Within r²SCAN-L, Ag$_2$AuIn (P4/mmm) is found to have a density of states within about 0.2 eV of the Fermi level of 0.294 states/eV per atom and a mean Fermi velocity of 11.92 10⁵ m/s.

Within hybrid DFT (HSE06), Sc2HfPt3 (Immm) is found to have a density of states within about 0.2 eV of the Fermi level of 0.390 states/eV per atom.

Within DFT-PBEsol, VSb4 (C2/c) is found to have a density of states within about 0.2 eV of the Fermi level of 0.546 states/eV per atom, a spin polarisation near the Fermi level of -11.50 % and a largest spin moment on one atom of 0.689 μB.

SrPbCu$_2$O$_2$Se$_2$ (P3m1) (on the lattice of SrPbCu2O2S2) was studied in hybrid DFT (HSE06), where its density of states within about 0.2 eV of the Fermi level equals 0.473 states/eV per atom.